Calculated properties

Formula, System, Theory, Remark, "Base-10 logarithm of the defect diffusivity in cm²/s at 100 °C, Fermi energy at the conduction band edge, with trapping at charge -1", "Base-10 logarithm of the defect diffusivity in cm²/s at 200 °C, Fermi energy at the conduction band edge, with trapping at charge -1", "Base-10 logarithm of the defect diffusivity in cm²/s at 300 °C, Fermi energy at the conduction band edge, with trapping at charge -1", "Base-10 logarithm of the defect diffusivity in cm²/s at 400 °C, Fermi energy at the conduction band edge, with trapping at charge -1"
interstitial H in a non-crystalline In-Ga-Zn mixed oxide (In:Ga:Zn = 2:3:1 by moles of metal), "174-atom supercell, sample 3", HISS + transition-state theory with r2SCAN prefactors, "a learned potential made the glass; the activation energy is too high, to judge by measurements; the highest saddle's energy is only estimated", -17.9, -14.3, -12.0, -10.4